{"formula": "Ho3ScO6", "sg": "No. 148", "case": "(21-31) facet", "xc": "r2SCAN meta-GGA", "r2SCAN molecular adsorption energy of H2 [eV]": -0.20}